Calculations on monoclinic (P21/c) Hf0.5Zr0.5O2 with Y on 6.25% of the cation sites and compensating vacancies on 1.56% of the O sites (stress-free, one quasi-random Hf15Zr15Y2O63 cell) with DFT (LDA) yield a pseudocubic lattice parameter, shortest axis of 5.103 Å, an intermediate edge length of the pseudocubic cell of 5.164 Å and a largest pseudocubic lattice parameter of 5.256 Å. With r2SCAN+rVV10, we obtain for the reaction Ti-O + H2O → Ti-OH + H-O of one molecule with one Ti-O bond in SrTiO3 in the amorphous state (attack on Ti with 5 O ligands, at one bond of length 1.76 Å selected for a low TS, leaving O attached to 1 Ti and 2 Sr at 96° and 141° relative to the bond) (remark: a learned potential made the glass; other bonds change too; the attacked bond doesn't fully break) a zero-point energy (ZPE) contribution to the transition state energy, referenced to the isolated molecule and the empty glass of 0.00 eV and a zero-point contribution to the energy of reaction (referenced to the isolated molecule and pristine glass) of 0.11 eV.